DFT results

## amorphous Al$_2$O$_3$ surface with an OH density of 7.2 nm⁻², reaction [C2H5O]* + Ru(tmm)(CO)3 → [C2H5O]Ru(tmm)(CO)2* + CO (Ru(tmm)(CO)3 = tricarbonyl(trimethylenemethane)ruthenium) at a full inhibitor layer of ethanol (bound by EtOH + OH* → C2H5O* + H2O; 5.4 per nm²), less one molecule per cell,, 1.11 nm² cell
r²SCAN+rVV10 results
remark: not checked against measurements; a spectator ligand has slipped on or left its metal; from a constrained structure, not a true saddle; one patch of a glass that a learned potential made; the slab has a lower form; the true top may be higher
transition-state energy (relative to the separated reactants): 1.60 eV
activation barrier (from the adsorbed state): 2.34 eV

## BPSG oxide with atomic ratios B/Si = 3/14 and P/Si = 2/14 (simulation cell Si$_{28}$B$_6$P$_4$O$_{75}$), reaction B-O + H2 → B-H + H-O of one molecule with one B-O bond, at one 1.37 Å bond picked for a low transition state, with the attacked B bonded to 3 O, and the leaving O to 1 B and 1 Si at an angle of 129° to the bond
rev-vdW-DF2 on r²SCAN+rVV10 geometries results
remark: barely checked against measurements; the glass is a bond-switching model; probably about 0.2 eV too low, to judge by coupled cluster on molecules; the highest of 2 saddles
transition-state energy (relative to the free gas and the empty glass): 1.76 eV
activation barrier (from the molecule's lowest state beside the bond): 1.29 eV

## amorphous SiO2 with 4.1 OH per nm², reaction O-[C4H12NSi]* + Ru(acac)3 → O-Ru(acac)2* + [C4H12NSi]acac (Ru(acac)3 = tris(acetylacetonato)ruthenium) at a full inhibitor layer of bis(dimethylamino)dimethylsilane (bound by SiMe2(NMe2)2 + H* → SiC4H12N* + C2H7N; 2.1 per nm²), less one molecule per cell,, 1.45 nm² cell
optB88-vdW//r²SCAN+rVV10 results
remark: not checked against measurements; one patch of a glass that a learned potential made; the reference layer relaxed to a lower form; the slab has a lower form
transition-state energy (relative to the separated reactants): 1.92 eV
activation barrier (from the adsorbed state): 3.62 eV
reaction energy (from the separated reactants to the adsorbed products): 0.74 eV
reaction energy (from the separated reactants to the separated products): 1.54 eV

## W(110) (clean surface), reaction [S]* + MoCp2H2 → H* + [S]MoH(C5H5)2* (MoCp2H2 = bis(cyclopentadienyl)dihydridomolybdenum) at a full inhibitor layer of butanethiol (bound by BuSH → C4H9* + S* + ½ H2; 2.7 per nm²), 1.48 nm² cell
optB88-vdW//r²SCAN+rVV10 results
remark: not checked against measurements; a spectator ligand has slipped on or left its metal
transition-state energy (relative to the separated reactants): 1.84 eV
activation barrier (from the adsorbed state): 2.71 eV

## amorphous Ta2O5, reaction Ta-O + H2 → Ta-H + H-O of one molecule with one Ta-O bond, mean over 3 typical bonds
PBE0-D3(BJ) on r²SCAN+rVV10 geometries results
remark: barely checked against measurements; a learned potential made the glass; probably about 0.2 eV too low, to judge by coupled cluster on molecules; the search is unsure in glasses with a metal; reducing the cations instead may be far more favourable; at some sites the attacked bond doesn't fully break; the search may have missed a lower form; at some sites a higher saddle may lie on the way
transition-state energy (relative to the free gas and the empty glass): 1.80 eV

## Si$_{32}$P$_4$O$_{74}$ model of phosphosilicate glass with one phosphorus atom per eight silicon atoms, reaction Si-O + H2 → Si-H + H-O of one molecule with one Si-O bond, at one 1.63 Å bond picked for a low transition state, with the attacked Si bonded to 4 O, and the leaving O to 2 Si at an angle of 127° to the bond
r²SCAN on r²SCAN+rVV10 geometries results
remark: barely checked against measurements; the glass is a bond-switching model; probably about 0.2 eV too low, to judge by coupled cluster on molecules
transition-state energy (relative to the free gas and the empty glass): 2.10 eV
activation barrier (from the molecule's lowest state beside the bond): 2.12 eV

## amorphous Si$_3$N$_4$ surface with 4.3 NH$_2$ nm⁻² and 4.3 NH nm⁻², reaction N-H* + Hf(MeCp)2Me(OMe) → N-Hf(MeCp)2(OMe)* + CH4 (Hf(MeCp)2Me(OMe) = methoxo(methyl)bis(methylcyclopentadienyl)hafnium) at a full inhibitor layer of acetic acid (bound by AcOH + NH2* → C2H3O2* + NH3; 4.3 per nm²), less one molecule per cell,, 1.16 nm² cell
optB88-vdW//r²SCAN+rVV10 results
remark: not checked against measurements; a spectator ligand has slipped on or left its metal; its edge-sharing tetrahedra may be unusually reactive; one patch of a glass that a learned potential made; the slab has a lower form
transition-state energy (relative to the separated reactants): 0.82 eV
activation barrier (from the adsorbed state): 2.16 eV
shift of the transition-state energy by the inhibitor (inhibited less uninhibited surface, each at its best site): 0.98 eV
reaction energy (from the separated reactants to the adsorbed products): -1.31 eV
reaction energy (from the separated reactants to the separated products): -1.25 eV

## Cu(111) (clean surface), reaction Hf(NMe2)4 → C8H23HfN4* + H* (by C-H scission; Hf(NMe2)4 = tetrakis(dimethylamido)hafnium) at a full inhibitor layer of hexafluoroacetylacetone (enol) (bound by Hhfac → C5HO2F6* + ½ H2; 2.7 per nm²), less one molecule per cell,, 1.48 nm² cell
r²SCAN+rVV10 results
remark: not checked against measurements; an unconfirmed saddle; the inhibitors move aside, over an unknown barrier
transition-state energy (relative to the separated reactants): -0.65 eV
activation barrier (from the adsorbed state): 0.52 eV